First-principles data

α-cristobalite SiO2(101) with 4.9 single silanols per nm², band of the symmetric Si-C stretch of CH3 bonded to Si (mixed with the symmetric Si-O stretch of O bonded to two Si; one mode per cell) at the reacting site before the step O-SiMe3* + InMe3 → O-InMe2* + SiMe4 (earlier: SiMe3(NMe2) binds at O-H and loses NMe2 as HNMe2), 1.6 nm² cell / PBEsol (remark: not checked against measurements; less sure, as it couples to atoms that were held) / infrared intensity per cell for polarization perpendicular to the surface: 4.9 km/mol